HgPb3S4 (P-43m) was studied in TPSS (remark: doubtful: the cell and its end members may not have kept one structure), where its formation energy referenced to the F4̄3m phases of HgS and PbS equals 26.18 meV/atom.